First-principles data

CsAuCl3(112) on top of GeS(001) was studied in r2SCAN+rVV10, where its work of separation equals 0.190 J/m², its shortest distance across equals 3.19 Å and its interface dipole equals 0.648 eV.
SiTe2(0001) on top of rhombohedral MoS2(0001) was studied in r2SCAN+rVV10 (remark: this method failed a lab check: work of separation), where its work of separation equals 0.310 J/m².
Fm-3m Pt(110) on I-42d AgGaSe2(101), fit 3 was studied in r2SCAN+rVV10 (remark: this method failed a lab check: work of separation), where its work of separation equals 2.01 J/m².
Within r2SCAN+rVV10, hexagonal CdSe(10-10) on top of BAsO4(100) is found to have a work of separation of 0.503 J/m², a shortest distance across of 2.34 Å and an interface dipole of 0.184 eV.